First-principles data

* ScGa7N8 in No. 8: DFT-r2SCAN bulk modulus B0 187 GPa
* Ti2Fe4Ga3 in No. 164: DFT-r2SCAN bulk modulus B0 124 GPa
* Ag2SeO3 in P21/c: DFT-r2SCAN bulk modulus B0 46 GPa
* Co2S3 in No. 167: DFT-r2SCAN bulk modulus B0 144 GPa
* RhIr2Pt in No. 160: DFT-r2SCAN bulk modulus B0 322 GPa
* LaMoGe3 in No. 194: DFT-r2SCAN bulk modulus B0 117 GPa
* Ni3PtAl4 in No. 146: DFT-r2SCAN bulk modulus B0 178 GPa
* LaYPt in No. 129: DFT-r2SCAN bulk modulus B0 65 GPa
* YCu6Al6 in No. 71: DFT-r2SCAN bulk modulus B0 124 GPa
* AgBiP2S6 in No. 2: r²SCAN+rVV10 bulk modulus B0 28 GPa
* Y2NbPd9 in No. 123: DFT-r2SCAN bulk modulus B0 158 GPa
* Ni3CuAl4 in P4/mmm: DFT-r2SCAN bulk modulus B0 166 GPa
* ZnIn5S8 in No. 216: DFT-r2SCAN bulk modulus B0 69 GPa
* La2ON in R-3m: DFT-r2SCAN bulk modulus B0 132 GPa
* Ta2O5 in No. 12: DFT-r2SCAN bulk modulus B0 215 GPa
* Gd2In in No. 194: DFT-r2SCAN bulk modulus B0 54 GPa
* BaCu2GaGe in P4/nmm: DFT-r2SCAN bulk modulus B0 63 GPa
* Co3Ni4 in No. 139: DFT-r2SCAN bulk modulus B0 222 GPa
* Li2TiS3 in No. 12: DFT-r2SCAN bulk modulus B0 54 GPa
* LaPd3Rh4O12 in Im-3: DFT-r2SCAN bulk modulus B0 238 GPa
* Na3NpO4(OH)2·6H2O in No. 15: r²SCAN+rVV10 bulk modulus B0 36 GPa
* C12H23NO6 in No. 1: r²SCAN+rVV10 bulk modulus B0 12 GPa
* AsTeSe2 in P1: r²SCAN+rVV10 bulk modulus B0 9 GPa
* SrMn(SeO3)2 in No. 14: r²SCAN+U bulk modulus B0 35 GPa